Computed values

Q: What does linear response in PBEsol give for CuZnSe₂ (I4̄2d)?
A: The electron-phonon coupling strength is 0.44.

Task: estimate the linear response in PBEsol result for LuPdZn (P6̄2m).
Answer: electron-phonon coupling strength 0.60

Q: What does linear response in PBEsol give for CaGeH (R3̄m)?
A: The electron-phonon coupling strength is 0.31.

Q: What does linear response in PBEsol give for BaPdHg (P6̄m2)?
A: The electron-phonon coupling strength is 0.36.

Task: estimate the linear response in PBEsol result for NaCa3N (P63/mmc).
Answer: electron-phonon coupling strength 0.16

Task: estimate the linear response in PBEsol result for Y2B3C5 (Amm2).
Answer: electron-phonon coupling strength 0.54

Q: What does linear response in PBEsol give for La₂AsI₂ (P3̄m1)?
A: The electron-phonon coupling strength is 0.21.

Q: What does linear response in PBEsol give for HfMoRe (Imma)?
A: The electron-phonon coupling strength is 0.68.